With DFT-PBE, we obtain for an Al-for-Zn substitution in ZnGa2O4 (space group I4_1/amd) (1 out of 4) (remark: doubtful: it includes the strain energy of another functional's geometry) a substitution energy of -1.5 eV.

With DFT-PBEsol, we obtain for TiMoIr3Co3 (space group Pm) a density of states within about 0.4 eV of the Fermi energy of 0.889 states/eV per atom.

With DFT (LDA), we obtain for an atomically thin sheet of NbS2 a work function of 6.3 eV.

Calculations on the (100) surface plane of MgCuSe2 (space group Pmn2_1) (thickness t = 6.0 Å) with DFT-PBEsol yield a specific surface energy of 0.4 J m⁻².

Calculations on a neutral Mg vacancy in MgSnSb2 (space group R3m) (28-atom supercell) with DFT-PBEsol yield an avg. 1NN radial relaxation around the defect (+ outward, − inward) of -0.552 Å and a largest displacement of a host atom of 0.669 Å.

With SevenNet-l3i5+D3(BJ) (machine-learned potential), we obtain for WMoS2Se2 (space group Cm) an average volume per atom of 19 Å³ per atom.

Calculations on Sr5Si2Se (space group P4/mmm) with PET-MAD-S 1.6 (machine-learned potential) yield a bulk modulus B_0 of 31 GPa.

With rev-vdW-DF2, we obtain for an atomically thin sheet of Ge2SbAlSe5 (space group P3m1) (thickness 1 layer) (remark: doubtful) an ionization potential of 5.0 eV.

Calculations on Zn2SO (space group P4/mmm) with DFT (r2SCAN) (remark: doubtful: it includes the strain energy of another functional's geometry) yield an energy of mixing ΔE_mix (reference states: ZnO and ZnS, both in space group Fm-3m) of 242.1 meV atom⁻¹.

Calculations on an atomically thin sheet of LiInBr2I2 (space group P2/m) (thickness 1 layer) with HSE06@PBE (remark: doubtful: the step to a band edge, which was taken from another method's bands, may not hold here) yield an ionization potential of 7.2 eV.

With DFT-PBEsol, we obtain for Cs2NiO2 (space group I4/mmm) a computed width of the largest electronic gap close to E_F of 1.030 eV and a computed HOMO-LUMO energy gap ΔE_HL of 1.030 eV.

Calculations on a neutral P vacancy in SrIrP (space group P2_13) (24-atom supercell) with DFT-PBEsol yield a density of states within about 0.4 eV of the Fermi energy of 0.426 states/eV per atom.